InAsP (P fraction 0.3125)/InAsP (P fraction 0.875) heterostructure grown on InAs0.5P0.5(110) by HSE06 + spin-orbit coupling -> conduction band offset (InAs0.125P0.875 relative to InAs0.6875P0.3125) 0.170 eV, valence band offset (InAs0.6875P0.3125 relative to InAs0.125P0.875) 0.251 eV, calculated E_g(InAs0.6875P0.3125) 0.630 eV, calculated E_g(InAs0.125P0.875) 1.05 eV
AlNbO4(001) (C2/m)/SrV2O6(100) (Pnma) by r²SCAN+rVV10 -> work of separation 0.274 J m-2, shortest interatomic distance across the interface 1.98 Å, dipole potential step across the interface 0.509 eV
orthorhombic lead bismuth niobate by r²SCAN -> density 8.03 g/cc, formation energy with respect to competing phases -1 meV atom⁻¹, atomization energy per atom 5.41 eV per atom
BaTiO3(010) (Amm2)/RuSi(110) (P2_13) by r²SCAN+rVV10 -> work of separation 1.77 J m-2, shortest interatomic distance across the interface 1.66 Å, dipole potential step across the interface -1.44 eV
1L-α-In2Se3 (octahedral In down) on a Mg(10-10) electrode by r²SCAN+rVV10 with HSE06 band edges (remark: the sheet didn't stay whole; this method failed a lab check: a barrier's change between two contacts, against spectra) -> Schottky barrier height for electrons 0.0219 eV, Schottky barrier height for holes 1.52 eV
Ti2N(110) (P4_2/mnm)/TiN(100) (Fm-3m) by r²SCAN+rVV10 -> work of separation 3.42 J m-2, shortest interatomic distance across the interface 1.95 Å, V_CPD 0.585 eV
Sn(100) (I4_1/amd)/Al(111) (Fm-3m) by r²SCAN+rVV10 -> work of separation 1.24 J m-2, shortest interatomic distance across the interface 2.85 Å, V_CPD 0.0894 eV
AsCuSiZr (space group #129) by r²SCAN -> V/N 16.2 Å^3/atom